Simulation summary

With r²SCAN, we obtain for P_O in HCaOCl (space group #186) (25% P) a unit cell dimension a of 3.862 angstrom, a c-axis lattice parameter of 10.99 angstrom, a mean nearest-neighbor distance dNN of the dopant site of 1.406 angstrom and an atomic volume change ΔΩ/Ω0 of 11.59 %. Calculations on Bi_Sn in a sheet of SnPS3 (1 in 6) with GGA-PBE yield a unit cell dimension a of 6.707 angstrom, a thickness between the outermost atoms of 3.448 angstrom, an avg. dopant–NN distance (6 neighbors) of 2.901 angstrom and a change in the in-plane area per atom of 1.493 %. Calculations on Pb substituting for Ga in InGaO3 (space group R-3) (12.5% Pb) with GGA-PBEsol yield a unit cell dimension a of 5.314 angstrom, a c-axis lattice parameter of 14.19 angstrom, an avg. dopant–NN distance (6 neighbors) of 2.243 angstrom and an atomic volume change ΔΩ/Ω0 of 3.306 %. Calculations on ZnMgGeO4 (space group #74) with GGA-PBEsol yield a unit cell dimension a of 5.881 angstrom, a cell parameter along the b axis of 5.892 angstrom and a c-axis lattice parameter of 8.544 angstrom. With GGA-PBE, we obtain for Ge_Al (9-fold site) in Al16Ir7Ti6 (space group #225) (1 in 16) a unit cell dimension a of 12.15 angstrom, an avg. dopant–NN distance (9 neighbors) of 2.660 angstrom and an atomic volume change ΔΩ/Ω0 of 0.035 %. Calculations on S_C in NbC (space group #139) (under +1.6% of biaxial strain in the (001) plane, 25% S) with GGA-PBEsol yield a unit cell dimension a of 3.196 angstrom, a c-axis lattice parameter of 4.884 angstrom, an avg. dopant–NN distance (6 neighbors) of 2.460 angstrom and an atomic volume change ΔΩ/Ω0 of 10.49 %. With r²SCAN+D3(BJ), we obtain for Bi_Te (next to 3 Zr) in ZrHfSe2Te2 (space group #156) (12.5% Bi) a unit cell dimension a of 3.851 angstrom, a c-axis lattice parameter of 13.12 angstrom, an avg. dopant–NN distance (3 neighbors) of 3.065 angstrom and an atomic volume change ΔΩ/Ω0 of -0.341 %. With r²SCAN, we obtain for NbLuO4 (space group #141) a unit cell dimension a of 7.153 angstrom, a c-axis lattice parameter of 6.607 angstrom, a crystal density of 6.521 g cm⁻³ and a mean NN distance of 1.907 angstrom. With r²SCAN+D3(BJ), we obtain for Mo4Se5S3 (space group #8) a unit cell dimension a of 11.26 angstrom, a cell parameter along the b axis of 6.506 angstrom, a c-axis lattice parameter of 7.453 angstrom, a crystal density of 6.192 g cm⁻³, a mean NN distance of 2.452 angstrom and a lattice angle β of the conventional cell of 120.7 °. With GGA-PBE, we obtain for ZrHfSi2O8 (space group #119) a unit cell dimension a of 6.661 angstrom and a c-axis lattice parameter of 6.019 angstrom. With GGA-PBEsol, we obtain for Zn_Al in Al2Ni (space group #164) (1 in 18) a unit cell dimension a of 2.774 angstrom, a c-axis lattice parameter of 6.060 angstrom, an avg. dopant–NN distance (3 neighbors) of 2.520 angstrom and an atomic volume change ΔΩ/Ω0 of -0.386 %. Experiment gives SiO2 (P41212) a = 4.97, c = 6.92 Å (α cristobalite) and a density of 2.3 g/cm³ (low cristobalite, 296 K). With GGA-PBE, we obtain for α-cristobalite SiO2 (space group #92) a unit cell dimension a of 5.092 angstrom, a c-axis lattice parameter of 7.111 angstrom, a crystal density of 2.165 g cm⁻³, a mean NN distance of 1.625 angstrom and an average distance d_avg from Si to the 4 nearest atoms of 1.625 angstrom.